Calculated properties

In₄Au₂Ni (#166)
functional: SevenNet-0 (machine-learned potential)
lowest zone-centre optic mode frequency (negative when imaginary): 44.47 cm⁻¹

SiSn (P-6m2), at 3 GPa
functional: DFT-PBEsol
lowest zone-centre optic mode frequency (negative when imaginary): 36.12 cm⁻¹
lattice thermal conductivity at 300 K, averaged over x, y and z: 43.88 W/m·K
in-plane (⊥ c) lattice thermal conductivity at 300 K: 49.37 W/m·K
c-axis κ_lat at 300 K: 32.89 W/m·K
average κ_L at 300 K (isotopically pure): 49.90 W/m·K

Ga7N2P2As3 (R3m), +0.75% biaxial strain in the (0001) plane
functional: PET-OMat-S (machine-learned potential)
lowest zone-centre optic mode frequency (negative when imaginary): 36.61 cm⁻¹

AlZn₂Ag (#119)
functional: DFT-PBEsol
lowest zone-centre optic mode frequency (negative when imaginary): 107.4 cm⁻¹
e-ph resistivity at 300 K (I ∥ ab): 7.644 micro-ohm cm
phonon resistivity ρ_ph parallel to c at T = 300 K: 9.446 micro-ohm cm
electron-phonon coupling strength λ: 0.553
mean free path of electrons at 300 K: 9.954 nm

Ga₅As₄Sb (#119)
functional: DFT-PBEsol
lowest zone-centre optic mode frequency (negative when imaginary): 48.21 cm⁻¹

AlIn2Se2P2 (C2/m)
functional: HSE03
lowest zone-centre optic mode frequency (negative when imaginary): -94.73 cm⁻¹

Si₆GeCSn₄ (#5), +2.4% biaxial (001) strain at constant perpendicular cell length
functional: DFT-PBEsol
lowest zone-centre optic mode frequency (negative when imaginary): 65.08 cm⁻¹

MgBe5S2Te4 (P3m1), -1.5% uniaxial strain along [0001]
functional: DFT-HSE06
lowest zone-centre optic mode frequency (negative when imaginary): 30.77 cm⁻¹

Rb2TiCl6 (R-3), on the lattice of Rb2ZrCl6
functional: DFT-PBEsol
lowest zone-centre optic mode frequency (negative when imaginary): 21.83 cm⁻¹
average high-frequency dielectric constant: 3.192
directionally averaged long-wavelength refractive index: 1.786
birefringence Δn (n_e − n_o): 0.001

ZnPt₂Au (#119)
functional: DFT-HSE06
remark: doubtful: differences from other cells or methods may come from unequal k-meshes, smearings or other settings
lowest zone-centre optic mode frequency (negative when imaginary): 89.78 cm⁻¹

Ga5N3As2 (R3m), at 7.5 GPa
functional: DFT-PBEsol
lowest zone-centre optic mode frequency (negative when imaginary): 27.47 cm⁻¹

GaAuSrBa (#160)
functional: PET-MAD-S 1.6 (machine-learned potential)
lowest zone-centre optic mode frequency (negative when imaginary): 56.50 cm⁻¹